Task: estimate the ωB97M-V/SMD//B3LYP-D4 result for TS2 (Si–N bond cleavage, SiCN model cluster Si(CH2SiH3)(OH)2-NHSiH3, aqueous F⁻ etchant) (3 further explicit waters, etchant at 1 mol/L, associative path; at this point: H transfer).
Answer: Si-N Wiberg bond order (bond to the leaving group) 0.47, IAO partial charge of the central Si 1.78 e and leaving-nitrogen IAO charge -1.05 e

Task: estimate the ωB97X-D3(BJ) result for gaseous Zr(OMe)4 (name: tetramethoxozirconium).
Answer: ZPE correction 4.516 eV

Task: estimate the GGA-PBEsol result for Ag_3 cluster on the clean distorted cubic TaN(100) surface (unreacted with the surface) (remark: the same calculation in r2SCAN+rVV10 missed its lab check; a soft, vacancy-free slab, unlike the real crystal).
Answer: energy of the heaped or upright form less the flat-lying form 0.66 eV

Task: estimate the PBEsol ΔSCF on r²SCAN+rVV10 geometries result for a surface W atom (bonded to H and 10 W; level with the adsorbate-free surface's top heavy atom; one of 2 alike) beside reacted Mo(NMe2)4 (split into C8H22MoN4 (on W) and 2 × H (on W)) on clean W(110) surface (coverage 0.88 per nm²) (remark: its lab check passed, but had no case like this; other products may be lower).
Answer: Fermi-referenced W 4f7/2 XPS binding energy calibrated to a single measured peak 31.14 eV and tungsten 4f7/2 core-electron binding energy shift (ΔCEBE) from the same level in the substrate -0.25 eV